{"formula": "BiSnSbSe4", "sg": "R3m, #160", "case": "uniaxial strain ∥ [0001]: +2%, transverse dimensions constant", "xc": "PBEsol", "DOS within ~0.2 eV of EF [states/eV per atom]": 0.322, "E_strained − E_unstrained [meV/atom]": 1.953, "uniaxial stress (tension positive) [GPa]": 1.173}
{"formula": "GaCuSeTe", "sg": "P3m1, #156", "xc": "PBEsol+D3(BJ)", "DOS within ~0.2 eV of EF [states/eV per atom]": 0.531}